First-principles data

optB88-vdW predicts that Mo2WTa3 (P4/mmm) has a density of states within about 0.2 eV of the Fermi level of 0.666 states/eV per atom.